DFT results

1. alpha-Al2O3 in R-3c, F on O's site next to a vacancy of Al, charge -1, spin 1/2, about C1 symmetry, nucleus: Al with 6 O at 1.83 to 1.99 Å, 1.93 Å from the atom with the most spin: HSE06 (remark: the isotropic part lacks core polarization) isotropic component of the aluminum-27 hyperfine interaction -23.6 MHz, b(²⁷Al) = (A$_{∥}$ − A$_{iso}$)/2 1.24 MHz